DFT results

SrAg (Pnma) by r2SCAN+rVV10 => computed bandgap 0.00 eV
ZrCoH6 (F-43m) by r2SCAN meta-GGA => computed bandgap 0.00 eV